Computed values

PET-OMAD-S (machine-learned potential) predicts that RbS2Y (R-3m) (+1.2% shear, axes [11-20] and [0001]) has a strain energy E_s of 0.324 meV per atom and a shear stress of 0.327 GPa.
PBEsol gives Cs2MnF4 (Fmmm) a mass density of 4.855 g/cm3, a mean NN distance of 2.378 angstrom, a length of lattice vector a of 6.118 angstrom, a lattice parameter b of 6.121 angstrom, a unit-cell edge length c of 14.49 angstrom and a mean bond length between the Cs site and its 9 nearest neighbours of 3.047 angstrom.
PET-OMAD-S (machine-learned potential) gives InN3SnZn (Cc) (remark: without LO-TO splitting) a maximum zone-center phonon frequency (no LO-TO splitting) of 626 1/cm.
SG4 predicts that La5TlSe4 (I4/m) has an E_f of -1.68 eV atom⁻¹.
PBEsol+DMFT gives Ag2Au5V (I4/mmm) a largest long-lived d-shell local moment in the paramagnetic state of 3.135 μ_B and a largest unscreened (instantaneous) d-shell local moment of 3.346 μ_B.
BLYP gives TiCo7 (P-6m2) (remark: doubtful) a magnetic moment per atom of 1.00 Bohr magnetons per atom.
TASK gives BiCl6CsMn (P312) (remark: doubtful) an effective mass of electrons of 2.30 m0.
revTPSS predicts that La2CdS4 (Fd-3m) has a V/N of 28.9 Å³ per atom.
revTPSS gives NbAg2 (Immm) a D(E) averaged from about 0.2 eV below to about 0.2 eV above E_F of 0.582 states/eV per atom.
PBEsol predicts that AuScSe2 (P3m1) has a lowest zone-centre optic mode frequency (negative when imaginary) of 31.03 1/cm.
r2SCAN gives ordered Cd0.4Hg0.4Zn0.2Se (I-4m2) (ε_[001] = -2%, uniaxial) a V/N of 27.8 Å³ per atom.
TM gives As4LaLu3 (Cmmm) a D(E) averaged from about 0.2 eV below to about 0.2 eV above E_F of 0.110 states/eV per atom.
PBEsol predicts that Mg2Pb (dimagnesium plumbide) (Fm-3m) (remark: without LO-TO splitting) has a maximum zone-center phonon frequency (no LO-TO splitting) of 207 1/cm.
r2SCAN-L predicts that BaIrRhO6 (P-31c) has a D(E) averaged from about 0.4 eV below to about 0.4 eV above E_F of 0.612 states/eV per atom.
SOGGA gives Mg8S16Si3Ti (Pm) a calculated lowest direct band-gap energy E_dir of 2.223 eV.
LDA gives PbZrF6 (lead hexafluorozirconate) (Cmme) (remark: doubtful: it includes the strain energy of another functional's geometry) an E_f of -3.48 eV atom⁻¹.
PBE0 gives BaIn4O7 (Pmmn) an onset of the high-absorption region (α ≥ 10/μm) of 4.094 eV, a reflectance at 589 nm of 9.382 %, a refractive index n (λ = 589 nm) of 1.883, an extinction coefficient k at 589 nm of 0.000, a refractive index n (λ = 193 nm) of 2.004 and an extinction coefficient k at 193 nm of 0.435.
HSE06 gives Ba2SnTe3 (C2/c) (pressure: 1.5 GPa) a calculated energy band gap of 2.09 eV.
r2SCAN gives ScBi3Ru2O9 (C2/m) (at 20 GPa) a V/N of 11.8 Å³ per atom.
MS-PBEl gives CuF6La (R-3m) a largest local magnetic moment (spin contribution) of 1.156 μ_B.
r2SCAN predicts that CdNa2S3SeSi (Cmc2_1) has a V/N of 21.7 Å³ per atom.
PBEsol gives CsPo (Pbam) (remark: without LO-TO splitting) a maximum zone-center phonon frequency (no LO-TO splitting) of 111 1/cm.
SG4 gives Ag5LaSe4 (C2/m) (-0.8% (100) biaxial strain) a V/N of 23.0 Å³ per atom.
BEEF-vdW gives MnSe5Ta (P2_1/m) (ferromagnetic) a D(E) averaged from about 0.4 eV below to about 0.4 eV above E_F of 0.318 states/eV per atom, a spin polarisation near the Fermi level of 52.45 % and a largest local magnetic moment (spin contribution) of 3.553 μ_B.